Simulation summary

Q: What does r2SCAN+rVV10 give for a freestanding 6-cation-layer (-201) slab cleaved from bulk C2/m β-Ga2O3 (12.2 × 3.0 × 5.8 Å cell setting, 2×1 lateral supercell, uptake of 2 HF per 45 Å² of each surface) (remark: not checked against measurements)?
A: The interlayer spacing between cation layers 1 and 2 (numbered from the surface, averaged over both faces) is 1.929 Å, the interlayer spacing between cation layers 2 and 3 (numbered from the surface, averaged over both faces) is 2.833 Å and the interlayer spacing between cation layers 3 and 4 (numbered from the surface, averaged over both faces) is 1.846 Å.

Q: What does r2SCAN give for annealed hcp Ru(10-10) surface with 7.6 randomly deposited O atoms per nm² (mean of 2 samples, cut with its top layer 0.78 Å above the next, 92 Å² surface cell) (remark: not checked against measurements; the samples are probably one ordered structure)?
A: The k∥-conserving fraction of electron reflection is 0.34 and the share of reflected electrons that change band is 0.59.

Q: What does binary-encounter-Bethe (BEB) theory on Hartree-Fock orbitals with an ωB97M-V threshold give for gaseous SiH2(iPr) (name: dihydrido(isopropyl)silicon) (remark: not checked against measurements)?
A: The σ_max (total electron-impact ionization) is 12.3 Å² and the incident electron energy at maximum ionization cross section is 68 eV.

Task: estimate the HSE06 result for interstitial H near the interface of SiO2 on Si(001) under 1.5% biaxial compression (8.3 Å into the Si from interface 1, bonded to 2 Si at charge +1, bonded to 1 Si at charge -1) (remark: one site in one model; this method missed its lab check; includes rebonding).
Answer: mass-weighted displacement ΔQ between charge states +1 and -1 5.4 amu^½ Å

Task: estimate the HSE06-D3(BJ)//r2SCAN+rVV10 with a ωB97M-V cluster correction result for the etch step (*Ge)(*Si)SiF2 + HF(g) → (*Ge)SiF3 + *SiH (HF breaking the Si-Si back bond; once the site has reacted with 1 F2) on Si0.5Ge0.5(100)-(2×1), with one F on each dimer atom (at the Si that starts bonded to F at 1.59, F at 1.59, Si at 2.34 and Ge at 2.38 Å, whose 2.34 Å bond breaks, 1.22 nm² cell) (remark: r2SCAN+rVV10 missed its lab check on barriers; one random arrangement of the alloy).
Answer: activation energy from the adsorbed state 1.67 eV, ETS (relative to separated reactants) 1.25 eV and reverse activation energy 2.54 eV

Q: What does harmonic transition-state theory on r2SCAN+rVV10//rev-vdW-DF2 give for Mo(NH)Cl* → Mo(NH)* + Cl* on the Mo/N-terminated β-Mo2N(001) surface (remark: the same calculation in rev-vdW-DF2 missed its lab check on barriers)?
A: The decadic logarithm of the forward rate coefficient in s⁻¹ at 200 °C is 2.5, the decadic logarithm of the forward rate coefficient in s⁻¹ at 300 °C is 4.2 and the decadic logarithm of the forward rate coefficient in s⁻¹ at 400 °C is 5.4.

Q: What does ωB97M-V/C-PCM//B3LYP-D4 give for the process H2O2 + Ti(NH2)3(NHTi(NH2)3) → Ti(NH2)4 + Ti(NH2)3(OOH) in the aqueous phase (undissociated species, c = 1 mol/L, pure H2O as implicit solvent only) (remark: checked against only a few measurements)?
A: The free energy of reaction ΔGr (T = 25 °C) is -9.8 kJ mol⁻¹.

Task: estimate the r2SCAN result for β-Ga2O3 (C2/m) with Sn on 1.67% of the Ga sites (6.3×10²⁰ cm⁻³) (periodic array of neutral dopants, site beside 6 O, at the undoped r2SCAN lattice, site symmetry m, no spin-orbit coupling) (remark: the same calculation in HSE06 missed its lab check).
Answer: optical mass for E ∥ a in the rigid-band model of the undoped crystal at matched electron density 0.398 m_0, rigid-band optical effective mass of the undoped host along the b axis at the same electron density 0.391 m_0 and m*_opt ⊥ ab (rigid-band model of the undoped host at the same electron density) 0.382 m_0

Q: What does optB88-vdW//rev-vdW-DF2 give for dissociation of adsorbed CH3C(CH)CH into CH3C(C)CH* and H* on Si-terminated Mo3Si(110) (remark: not checked against measurements)?
A: The reaction energy for separately adsorbed reactants and products is 0.36 eV.

Q: What does HSE06 ΔSCF on r2SCAN+rVV10 geometries give for a surface N atom (bonded to H and Si, and to Zr of the adsorbate; accepting an H bond from N, donating an H bond to N; 0.1 Å above the adsorbate-free surface's top heavy atom) beside the adsorbed product of the step N-H* + ZrCp(NMe2)3 → N-Zr(C5H5)(NMe2)2* + HNMe2 on (0001) surface of β-Si3N4 with NH2 and NH coverages of 6.0 and 6.0 nm⁻² (at a coverage of 0.67/nm²) (remark: its lab check passed, but had no case like this; the product may have lower forms)?
A: The N 1s binding energy (referenced to the vacuum level of the adsorbate-free surface, calibrated to one measured line) is 400.25 eV and the ΔBE(N 1s) vs. the substrate peak is -0.19 eV.

Q: What does BEEF-vdW on rev-vdW-DF2 geometries give for an ordered monolayer of the silanetriol C12H25F3O3Si (O-H* + R-Si(OH)3 → O-Si(OH)2R* + H2O, R = 12,12,12-trifluorododecyl) on hydroxylated α-Al2O3(0001) surface with 15.3 bridging OH groups per nm² (3.41 molecules/nm², 2 per cell) (remark: this kind of calculation missed its lab check; such changes were mostly too negative; the silanes aren't cross-linked)?
A: The change in work function after coating, taken as the vacuum-level step with band bending neglected is 2.71 eV.

Task: estimate the PBEsol ΔSCF on r2SCAN+rVV10 geometries result for a C atom (in C2H8NSi; bonded to 3 H and N; one of 2 alike) of reacted SiH3(NMe2) (split into C2H8NSi (on Mo and O) and H (on Mo)) on half-monolayer (2×1) phase of O in triply coordinated sites on Mo(110) (at a coverage of 0.89/nm²) (remark: not checked against measurements; other products may be lower).
Answer: core-level C 1s binding-energy shift (relative to C bonded to 3 H and N in gaseous SiH3(NMe2), after adding the adsorbate-free surface's work function) -0.68 eV